We ran HSE06 on r²SCAN geometries on an O atom (bonded to 3 In and 1 Zn; 3.66 Å from the defect) at an O vacancy (charge 0; the missing O was bonded to 2 Ga and 3 Zn; nearest metals Zn at 1.7 Å, Ga at 1.7 Å, Ga at 2.3 Å, Zn at 2.4 Å and Zn at 2.5 Å) in low-density amorphous InGaZnO4 (5.53 g/cm³) (remark: such values missed their lab check; a learned potential made the glass; the sign means little, as η is near 1) and found that its ¹⁷O QCC (C_Q) is -3.30 MHz.